First-principles data

crystal, functional, remark, "E(adsorbed) − E(sheet) − ½E(H2), deepest site [eV]", energy of the most stable site referenced to the pristine-sheet adatom [eV]
one H atom on free-standing graphene with a divacancy, RPBE-D3(0) on r²SCAN+rVV10 geometries, barely checked against measurements; bonds of the sheet break open, 0.25, -1.20